an O vacancy holding one H in amorphous In-Ga oxide (In:Ga = 3:1), 16 sampled sites that can trap electrons, Fermi level at the conduction band minimum by DD-PBE0 (remark: a learned potential made the glass; not checked against measurements) => fraction of sites with thermodynamically stable charge state +1 100 %
single H atom trapped in an O vacancy in low-density amorphous InGaZnO4 (5.53 g cm⁻³), 24 sampled electron trap sites, EF at the CBM by HSE06 (remark: a learned potential made the glass; not checked against measurements) => fraction of sites with thermodynamically stable charge state +1 96 %, fraction of sites with thermodynamically stable charge state -1 4 %
H_i in a-Ga-Zn-O (Ga:Zn = 1:2), 28 sampled electron trap sites, EF at the CBM by HISS (remark: a learned potential made the glass) => fraction of sites with thermodynamically stable charge state +1 68 %, fraction of sites with thermodynamically stable charge state -1 32 %